First-principles data

gas-phase dissociative ionization e⁻ + ZrCl(NMe2) → ZrCl + NMe2⁺ + 2 e⁻ by r2SCAN-D4//ωB97X-D3(BJ) (remark: not checked against measurements; a ground state's spin is unsure; the ion is taken intact, though it has a lower isomer) → thermochemical threshold energy at 0 K 12.44 eV
the gas-phase dissociative electron attachment e⁻ + SiCl2(NH3) → SiCl(NH3)⁻ (as loosely held pieces) + Cl by PBE0-D3(BJ)//ωB97X-D3(BJ) (remark: not checked against measurements) → thermochemical threshold energy at 0 K 3.79 eV
the gas-phase ion-pair formation e⁻ + HfCl2(OtBu) → HfCl(OtBu)⁺ + Cl⁻ + e⁻ by PBE0-D3(BJ)//ωB97X-D3(BJ) (remark: not checked against measurements) → thermochemical threshold energy at 0 K 8.18 eV
dissociative electron attachment to gas-phase (SiF3)2O producing SiF3O⁻ and SiF3, parent molecule: hexafluorodisiloxane by CCSD(T)//ωB97X-D3(BJ) (remark: not checked against measurements) → thermochemical threshold energy at 0 K 2.06 eV
the gas-phase dissociative ionization e⁻ + NsBu2 → CH3CH2CHNCH(CH3)CH2CH3⁺ + CH3 + 2 e⁻, parent molecule: di-sec-butylaminyl radical by ωB97M-V//ωB97X-D3(BJ) (remark: not checked against measurements) → thermochemical threshold energy at 0 K 9.17 eV
gas-phase dissociative electron attachment e⁻ + SiF3(Me-amd) → SiF2(Me-amd) + F⁻, Me-amd: N,N'-dimethylacetamidinato by r2SCAN-D4//ωB97X-D3(BJ) (remark: not checked against measurements) → thermochemical threshold energy at 0 K 3.46 eV
gas-phase dissociative ionization e⁻ + GeMe(NH2) → GeMe + NH2⁺ + 2 e⁻ by PBE0-D3(BJ)//ωB97X-D3(BJ) (remark: not checked against measurements) → thermochemical threshold energy at 0 K 14.78 eV
electron-induced loss of a singly charged hydrogen cation from gas-phase CH2FCH2 leaving neutral CH2FCH and 2 free electrons, parent molecule: 2-fluoroethyl radical by r2SCAN-D4//ωB97X-D3(BJ) (remark: not checked against measurements; a ground state's spin is unsure) → thermochemical threshold energy at 0 K 18.12 eV
formation of rearranged Rh(SiH3)⁺ from Rh(SiH3)(CO) by electron impact in the gas phase (other products: CO + 2e⁻) by PBE0-D3(BJ)//ωB97X-D3(BJ) (remark: not checked against measurements) → thermochemical threshold energy at 0 K 9.58 eV
the gas-phase dissociative electron attachment e⁻ + In(NCO) → In⁻ + NCO by r2SCAN-D4//ωB97X-D3(BJ) (remark: not checked against measurements; an atom's spin-orbit lowering may be too small) → thermochemical threshold energy at 0 K 3.65 eV
electron-induced loss of a singly charged bromine cation from gas-phase NFBr leaving neutral NF and 2 free electrons by B2GP-PLYP-D3(BJ)//ωB97X-D3(BJ) (remark: not checked against measurements) → thermochemical threshold energy at 0 K 13.01 eV
polar dissociation of an isolated AlF(NH2) molecule to AlF⁺ and NH2⁻ by electron impact by CCSD(T)//ωB97X-D3(BJ) (remark: not checked against measurements) → thermochemical threshold energy at 0 K 11.27 eV
dissociative electron capture by gaseous RuO2Br2 to give RuO2Br + Br⁻ by ωB97M-V//ωB97X-D3(BJ) (remark: not checked against measurements) → thermochemical threshold energy at 0 K -1.47 eV
the gas-phase dissociative electron attachment e⁻ + RuClBr → RuBr⁻ + Cl by r2SCAN-D4//ωB97X-D3(BJ) (remark: not checked against measurements) → thermochemical threshold energy at 0 K 2.62 eV
gas-phase dissociative electron attachment e⁻ + AlMeCl → AlCl⁻ + CH3 by PBE0-D3(BJ)//ωB97X-D3(BJ) (remark: not checked against measurements) → thermochemical threshold energy at 0 K 1.29 eV
gas-phase dissociative ionization e⁻ + SnH3(SMe) → SnH3⁺ + SMe + 2 e⁻ by B2GP-PLYP-D3(BJ)//ωB97X-D3(BJ) (remark: not checked against measurements) → thermochemical threshold energy at 0 K 10.47 eV
gas-phase dissociative ionization e⁻ + Rh(hfac)(CO)2 → Rh(CO)2⁺ + hfac + 2 e⁻, hfac: hexafluoroacetylacetonato by B2GP-PLYP-D3(BJ)//ωB97X-D3(BJ) (remark: not checked against measurements; a ground state's spin is unsure) → thermochemical threshold energy at 0 K 12.61 eV
gas-phase ion-pair formation e⁻ + GaHMe → GaH⁺ + CH3⁻ + e⁻ by r2SCAN-D4//ωB97X-D3(BJ) (remark: not checked against measurements) → thermochemical threshold energy at 0 K 9.98 eV
dissociative electron capture by gaseous AsHBr2 to give AsHBr + Br⁻ by CCSD(T)//ωB97X-D3(BJ) (remark: not checked against measurements) → thermochemical threshold energy at 0 K -0.74 eV
SnF4⁻ formation from gaseous SnF4(PH3) by electron-induced dipolar dissociation with loss of PH3⁺ by r2SCAN-D4//ωB97X-D3(BJ) (remark: not checked against measurements) → thermochemical threshold energy at 0 K 7.76 eV
electron-induced loss of a singly charged hydrogen cation from gas-phase NSi2H6 leaving neutral SiH3NSiH2 and 2 free electrons, parent molecule: disilylaminyl radical by CCSD(T)//ωB97X-D3(BJ) (remark: not checked against measurements) → thermochemical threshold energy at 0 K 15.26 eV
reaction B(OH)3(g) + e⁻ → B(OH)2(g) + OH⁺(g) + 2e⁻ by r2SCAN-D4//ωB97X-D3(BJ) (remark: not checked against measurements) → thermochemical threshold energy at 0 K 19.02 eV
gas-phase dissociative ionization e⁻ + TaMe → Ta⁺ + CH3 + 2 e⁻ by B2GP-PLYP-D3(BJ)//ωB97X-D3(BJ) (remark: not checked against measurements; an atom's spin-orbit lowering may be too small) → thermochemical threshold energy at 0 K 10.09 eV
the gas-phase dissociative ionization e⁻ + SiF2Cl2 → SiFCl2 + F⁺ + 2 e⁻ by B2GP-PLYP-D3(BJ)//ωB97X-D3(BJ) (remark: not checked against measurements) → thermochemical threshold energy at 0 K 24.06 eV
the gas-phase dissociative ionization e⁻ + BF3(py) → BF3⁺ + pyridine + 2 e⁻, py: pyridine by B2GP-PLYP-D3(BJ)//ωB97X-D3(BJ) (remark: not checked against measurements) → thermochemical threshold energy at 0 K 16.44 eV
gas-phase dissociative ionization e⁻ + SnH(OMe)2 → SnH(OMe) + OCH3⁺ (rearranged) + 2 e⁻ by ωB97M-V//ωB97X-D3(BJ) (remark: not checked against measurements) → thermochemical threshold energy at 0 K 8.88 eV
electron-induced heterolytic cleavage IrO2F2 → IrO2F⁺ + F⁻ in the gas phase by B2GP-PLYP-D3(BJ)//ωB97X-D3(BJ) (remark: not checked against measurements; spin-contaminated) → thermochemical threshold energy at 0 K 9.66 eV
gas-phase dissociative ionization e⁻ + SiMe3Cl → SiMe2Cl + CH3⁺ + 2 e⁻ by PBE0-D3(BJ)//ωB97X-D3(BJ) (remark: not checked against measurements) → thermochemical threshold energy at 0 K 13.80 eV
the gas-phase dissociative ionization e⁻ + SnH2(NCMe) → SnH2⁺ (as loosely held pieces) + MeCN + 2 e⁻, NCMe: acetonitrile by CCSD(T)//ωB97X-D3(BJ) (remark: not checked against measurements) → thermochemical threshold energy at 0 K 8.32 eV
gas-phase dissociative electron attachment e⁻ + SiMe2(CF3) → SiMe2 + CF3⁻ by ωB97M-V//ωB97X-D3(BJ) (remark: not checked against measurements) → thermochemical threshold energy at 0 K 0.80 eV
gas-phase negative ion formation via e⁻ + WO2F2 → WOF2⁻ + O by PBE0-D3(BJ)//ωB97X-D3(BJ) (remark: not checked against measurements) → thermochemical threshold energy at 0 K 5.52 eV
electron-induced loss of a singly charged chlorine cation from gas-phase TaH2Cl leaving neutral TaH2 and 2 free electrons by CCSD(T)//ωB97X-D3(BJ) (remark: not checked against measurements; a ground state's spin is unsure) → thermochemical threshold energy at 0 K 18.15 eV